- Ca1 N4 Sr1 Zr2 [P4mm]: DFT-r2SCAN formation energy -1.6 eV per atom
- Al3 O7 P1 [R3m]: SevenNet-0 (machine-learned potential) shear modulus (Hill average) 78.82 GPa, Young's modulus (Hill average) 203.8 GPa, elastic constant C11 266.9 GPa, elastic constant C12 108.1 GPa, elastic constant C13 106.3 GPa, elastic constant C33 300.3 GPa
- Mg1 Pb3 Se2 Te2 [R3m], +2% biaxial strain in the (10-10) plane, other dimensions held: DFT-PBEsol lowest optical phonon at the zone centre (negative if imaginary) 33.65 cm⁻¹
- As1 Ga4 P3 [P4̄3m]: PET-OMAD-S (machine-learned potential) formation energy -0.4 eV per atom
- Hf1 Pd4 Zr1 [F4̄3m]: DFT-HSE06 calculated band gap 0.0 eV
- C1 Ge2 [I4₁/amd]: DFT-PBEsol density of states within about 0.2 eV of the Fermi level 0.183 states/eV per atom
- Cd2Mg3ZnS6 [P1]: DFT-r2SCAN density 3.348 g/cm³, mean distance to the nearest neighbour 2.417 Å, lattice constant a 6.947 Å, lattice constant b 6.954 Å, lattice constant c 6.967 Å, mean distance from Zn to its 4 nearest neighbours 2.355 Å
- Cd3 Mg2 S5 [R3̄m], +1% biaxial strain in the (10-10) plane: DFT-PBEsol volume 19 Å³ per atom
- Hg2GeSiBi4 [I-4]: DFT-PBEsol volume 34 Å³ per atom
- Cd2 Pb2 S3 Te1 [Pm]: vdW-DF3-opt1 volume 29 Å³ per atom
- Hg1 Pb3 Te4 [R3m]: r²SCAN+rVV10 mean electron effective mass 0.12 electron masses
- AgLaSn [P63/mmc], on the lattice of MgLaSn: DFT-r2SCAN resistivity times mean free path, ρλ (along c) 53.52 10⁻¹⁶ Ω m²
- Ba1 O4 Sb2 [R3̄m]: optB88-vdW hole mass (harmonic mean over directions) 1.172 m_e
- Sb2Se2Te [R-3m], -2% uniaxial strain along [11-20]: DFT (LDA) lowest optical phonon at the zone centre (negative if imaginary) 59.96 cm⁻¹
- Hf2 N3 W2 [Imm2]: DFT-r2SCAN volume 12 Å³ per atom
- Al2 In1 N3 [P3m1], -1.5% uniaxial strain along [0001]: DFT-HSE06 calculated smallest direct gap 2.457 eV
- Mg2SiGeP4 [I-4]: r²SCAN+rVV10 formation energy -0.5 eV per atom
- As1 Ga1 In1 N1 [Pmn2₁]: MS1 volume 19 Å³ per atom
- KScMnCl6 [P312]: MACE-MPA-0 (machine-learned potential) (remark: doubtful: it relaxed to a cell whose proportions differ from the given one's by over 8%) volume 31 Å³ per atom
- Cs1 F6 Li1 Ni1 [P312], on the lattice of CsLiPdF6: PET-OMAD-S (machine-learned potential) (remark: without LO-TO splitting) highest zone-center phonon frequency 617 cm⁻¹
- In5AlP4Bi2 [P3m1]: PET-OMat-S (machine-learned potential) volume 29 Å³ per atom
- O1 Ra3 S5 Sr3 [Cm]: PET-MAD-S 1.6+D3(BJ) (machine-learned potential) shear modulus (Hill average) 25.69 GPa, Young's modulus (Hill average) 63.28 GPa, highest zone-centre vibration of the computed cell 274.6 cm⁻¹, energy of mixing from RaSrS2 and RaSrO2 in the R-3m structure 52.04 meV/atom, Poisson's ratio (Hill average) 0.231, longitudinal speed of sound in a polycrystal 3.732 km/s
- Cd2 Mg1 S1 Se1 Te1 [Cm], +1% biaxial strain in the (001) plane: WC calculated smallest direct gap 0.910 eV
- sodium hydroselenide [R3̄m]: DFT (LDA) (remark: doubtful) hole mass (harmonic mean over directions) 0.536 m_e
- Bi2 Cu1 Ni1 [P3̄m1]: DFT-r2SCAN density 11.05 g/cm³, mean distance to the nearest neighbour 2.665 Å, lattice constant a 4.243 Å, lattice constant c 5.207 Å, mean distance from the Bi site to its 6 nearest neighbours 2.776 Å
- Hf1 S4 V1 [P6̄m2]: r²SCAN+rVV10 net magnetic moment 0.2 μB per atom
- Ge1 N2 Sn1 [I4̄2d]: DFT-PBEsol volume 14 Å³ per atom
- Sc6NiPd2Zn3 [Cmmm]: MACE-MPA-0 (machine-learned potential) shear modulus (Hill average) 39.61 GPa, Young's modulus (Hill average) 101.4 GPa, highest zone-centre vibration of the computed cell 195.8 cm⁻¹, energy of mixing from Sc2PdZn and Sc2NiZn in the P4/mmm structure 4.200 meV/atom, Poisson's ratio (Hill average) 0.280, longitudinal speed of sound in a polycrystal 4.789 km/s
- Cu4 Se4 Ti1 [I4̄2m]: PET-OMat-S (machine-learned potential) (remark: without LO-TO splitting) highest zone-center phonon frequency 311 cm⁻¹
- Ti4C2SbAs [P-6m2]: PET-OMat-S (machine-learned potential) shear modulus (Hill average) 77.33 GPa, Young's modulus (Hill average) 197.2 GPa, elastic constant C11 231.1 GPa, elastic constant C12 100.4 GPa, elastic constant C13 105.4 GPa, elastic constant C33 230.2 GPa
- Ca1 Mn2 P2 [I4/mmm]: DFT (LDA) net magnetic moment 0.3 μB per atom
- BaSr [P63/mmc]: MS-B86bl volume 63 Å³ per atom